| Formula | Case | Functional | Remark | Result |
|---|---|---|---|---|
| interstitial gallium near the interface between amorphous Al₂O₃ and the underlying amorphous InGa₃Zn₂O₈ | 5.2 Å inside a-Al₂O₃ from interface 2, O coordination number 4 (q = +3) and 1 (q = +1) | hybrid DFT (HSE06) | one site in one model; one charge is only metastable; this method missed its lab check; includes rebonding | vertical CTL (+2 → +3) referenced to the VBM of a-InGa₃Zn₂O₈ 1.36 eV; relaxation energy after the vertical transition from charge +2 to +3 2.23 eV; offset ΔQ of the potential energy minima in the configuration coordinate diagram, +3/+2 9.1 amu^½ Å |
| interstitial oxygen near the interface between amorphous HfO₂ and the underlying amorphous InGa₃Zn₂O₈ | interface 1, 0.3 Å into a-InGa₃Zn₂O₈, charge +1: bonded to 1 O + 2 Zn, charge -2: bonded to 2 Hf + 2 Zn | hybrid DFT (HSE06) | one site in one model; a metastable level; includes a wider rearrangement of the stack; this method missed its lab check; includes rebonding | vertical CTL (-1 → -2) referenced to the VBM of a-InGa₃Zn₂O₈ 3.39 eV; relaxation energy after the vertical transition from charge -1 to -2 1.86 eV; offset ΔQ of the potential energy minima in the configuration coordinate diagram, -1/-2 9.5 amu^½ Å |